First-principles data

Q: What does PBEsol on HSE06 geometries give for Hf-site W in ferroelectric orthorhombic HfO₂ (charge -2, spin 1, about C1 symmetry, nucleus: Hf with 7 O at 2.04 to 2.30 Å and 1 W at 2.88 Å, 2.88 Å from the atom with the most spin) (remark: hardly checked against measurements for such a metal; this charge is never the stable one; the electron may be partly the host's own; the isotropic part lacks core polarization)?
A: The isotropic ¹⁷⁷Hf hyperfine coupling a is -6.17 MHz and the axial ¹⁷⁷Hf hyperfine coupling b (A∥ = a + 2b) is -0.50 MHz.

Task: estimate the transition-state theory on rev-vdW-DF2//r2SCAN+rVV10 result for the reaction O-Si(OMe)3* + H2O → O-Si(OH)(OMe)2* + MeOH (co-reactant's ligand exchange; following O-H* + Si(OMe)4 → O-Si(OMe)3* + MeOH; the grafted Si is bonded to one O of the surface) on amorphous SiO₂ surface with an OH density of 4.1 nm⁻² (slab model with a 1.45 nm² lateral cell) (remark: r2SCAN+rVV10 missed its lab check on barriers; a higher saddle may lie on the way; one patch of a glass that a learned potential made).
Answer: log10 of the rate of crossing the barrier in s⁻¹ (from the gas at 1 Torr, per free site, 100 °C) -6.1, log10 of the rate of crossing the barrier in s⁻¹ (from the gas at 1 Torr, per free site, 200 °C) -4.6, log10 of the rate of crossing the barrier in s⁻¹ (from the gas at 1 Torr, per free site, 300 °C) -3.7, log10 of the rate of crossing the barrier in s⁻¹ (from the gas at 1 Torr, per free site, 400 °C) -3.0, log10 of the rate constant of crossing the barrier in s⁻¹ (from the adsorbed state, 100 °C) -1.1 and log10 of the rate constant of crossing the barrier in s⁻¹ (from the adsorbed state, 200 °C) 1.4

Q: What does DFT (r2SCAN) give for Ga-site Hf neighboring the Ga vacancy in monoclinic Ga₂O₃ (q = -2, 4-fold coordinated Ga site, host Ga–O bond lengths 1.84–1.87 Å)?
A: The Bader charge of O (mean over 2 atoms 2.0 Å from the defect's centre) is -1.30 e, the Bader charge of O (mean over 4 atoms 2.1 Å from the defect's centre) is -1.31 e, the Bader charge of Ga (mean over 4 atoms 2.9 Å from the defect's centre) is 1.97 e, the Bader charge of Ga (mean over 3 atoms 3.4 Å from the defect's centre) is 1.92 e and the Bader charge of O (mean over 2 atoms 3.8 Å from the defect's centre) is -1.27 e.

Task: estimate the HSE06 on r2SCAN geometries result for a Zn atom (bonded to 4 O; 2.93 Å from the defect) at an O vacancy holding one H (charge +1; as H on metal; the missing O was bonded to 2 In and 2 Zn; nearest metals Zn at 2.0 Å, In at 2.1 Å, Zn at 2.1 Å, In at 2.5 Å and Zn at 2.9 Å) in indium zinc oxide (amorphous, 1 In per 2 Zn) (remark: such values missed their lab check; a learned potential made the glass).
Answer: quadrupole coupling C_Q of ⁶⁷Zn 21.6 MHz